Simulation summary

La$_3$CdP$_3$Te (space group R3m, rhombohedral) was studied in G₀W₀@r2SCAN (with r2SCAN's spin-orbit coupling added), where its theoretical least direct gap by G0W0 with spin-orbit coupling equals 0.98 eV and its theoretical excess of the least direct gap over the band gap by G0W0 with spin-orbit coupling equals 0.65 eV. A H interstitial defect (H$_{\mathrm{i}}$) in ordered PdIn$_{0.5}$Al$_{0.5}$ (space group P4/mmm, tetragonal) was studied in r²SCAN, where its binding energy of one added H atom equals -0.97 eV, its volume that one added H atom takes up equals 4.9 Å³ and its change of the cell's net moment with one H atom added equals 0.00 μB. Within r²SCAN, HfNi$_4$Si$_2$ (space group P4$_2$/mnm, tetragonal) is found to have a bulk modulus of 205 GPa. The (0001) surface of RuBr2 (space group P-3m1) was studied in r2SCAN+rVV10, where its surface energy equals 0.1 J/m².